Calculated properties

gaseous SeCl(NMe2), name: chloro(dimethylamido)selenium / ωB97X-D3(BJ) / zero-point energy: 2.304 eV
gaseous SiBr4⁺, doublet, cation of: silicon tetrabromide / ωB97X-D3(BJ) / zero-point energy: 0.144 eV / lowest harmonic wavenumber: 74 cm-1 / highest harmonic wavenumber: 595 cm-1
gaseous LaCl3(PH3)⁻, doublet, anion of: trichloro(phosphine)lanthanum / ωB97X-D3(BJ) / zero-point energy: 0.787 eV / lowest harmonic wavenumber: 21 cm-1 / highest harmonic wavenumber: 2485 cm-1
gaseous Zn(dmae)2⁺, doublet, rearranged, cation of: bis(2-dimethylaminoethoxo)zinc / ωB97X-D3(BJ) / zero-point energy: 7.900 eV
gaseous SiH2(nBu)⁻, singlet, anion of: butyldihydridosilicon / ωB97X-D3(BJ) / zero-point energy: 3.708 eV
gaseous NO3, name: the neutral radical of the nitrato ligand / ωB97X-D3(BJ) / zero-point energy: 0.325 eV
gaseous Ti(SH)2, name: bis(sulfanyl)titanium / ωB97X-D3(BJ) / zero-point energy: 0.452 eV / lowest harmonic wavenumber: 72 cm-1 / highest harmonic wavenumber: 2661 cm-1
gaseous Zr(vinyl)Cl3, name: trichloro(vinyl)zirconium / ωB97X-D3(BJ) / zero-point energy: 1.223 eV
gaseous InH(OMe)2, name: hydridodimethoxoindium / ωB97X-D3(BJ) / zero-point energy: 2.421 eV
gaseous SnHI3, name: hydridotriiodotin / ωB97X-D3(BJ) / zero-point energy: 0.249 eV / lowest harmonic wavenumber: 54 cm-1 / highest harmonic wavenumber: 2011 cm-1
gaseous Nb(O)H⁺, doublet, cation of: hydridooxoniobium / ωB97X-D3(BJ) / zero-point energy: 0.230 eV
gaseous Sn(iPr)(NMe2)2, name: bis(dimethylamido)(isopropyl)tin / ωB97X-D3(BJ) / zero-point energy: 7.007 eV